Calculated properties

We ran r²SCAN on r²SCAN+rVV10 geometries on a surface Hf atom (bonded to 6 O, and to P of the adsorbate; 1.8 Å below the adsorbate-free surface's top heavy atom) beside intact adsorbed PH3 on ($\bar{1}$11)-oriented monoclinic HfO$_2$ after surface hydroxylation (2.3 × 10¹⁴ terminal and 2.3 × 10¹⁴ bridging OH groups/cm²) (at a coverage of 0.76/nm²) and found that its initial-state Bader charge of Hf (no core hole) is 2.61 e and its atoms-in-molecules (AIM) charge on Hf with the core vacancy present and its charge counted is 2.73 e.
When a Hf atom (bonded to 4 Cl, and to 3 Co of the surface) of intact adsorbed HfCl4 on bare Co(0001) (coverage 1.19 per nm²) is calculated with r²SCAN on r²SCAN+rVV10 geometries, the initial-state Bader charge of Hf (no core hole) is 1.97 e, the atoms-in-molecules (AIM) charge on Hf with the core vacancy present and its charge counted is 1.66 e, the ground-state spin moment localized on Hf is -0.45 μ_B, the local spin magnetic moment on Hf in the core-hole state is -0.69 μ_B and the Bader electrons gained by the adsorbate upon core-hole creation (overestimates the charge transfer) is 1.14.